{"formula": "Ti2TaAl9", "sg": "C2/m, no. 12", "case": "(100) slab, 6.8 Å thin film", "xc": "r2SCAN meta-GGA", "γ_surf [J/m2]": 1.7}
{"formula": "Mg2Au2Ag", "sg": "P4/mbm", "xc": "HISS", "electronic density of states near the Fermi level (within about 0.2 eV) [states/eV per atom]": 0.268}
{"formula": "PbSnTeS", "sg": "Pmmm, no. 47", "xc": "SevenNet-0 (machine-learned potential)", "remark": "doubtful: the cell and its end members may not have kept one structure", "excess enthalpy over a mechanical mixture of P4/mmm PbSnS2 and P4/mmm PbSnTe2 [meV per atom]": 83.14}
{"formula": "Sr4RuFeO8", "sg": "Cmmm", "xc": "r2SCAN meta-GGA", "a [angstrom]": 5.543, "b-axis length [angstrom]": 12.50, "lattice parameter c [angstrom]": 5.544}
{"formula": "Ba5SSe4", "sg": "Immm", "xc": "r2SCAN meta-GGA", "heat of formation [eV atom⁻¹]": -2.4}
{"formula": "Al2SiO5", "sg": "Pnnm", "case": "Hg substituting for Al (5-fold site), 1 in 8", "xc": "HSE06 hybrid DFT", "ΔE_sub [eV]": 10.1}
{"formula": "Li2WPd9", "sg": "P4/mmm, no. 123", "xc": "DFT (PBEsol)", "V/N [Å3/atom]": 14}
{"formula": "Ca2CoTeO6", "sg": "P2_1/c, no. 14", "xc": "rMS-RPBEl", "magnetic moment per atom [μB/atom]": 0.3}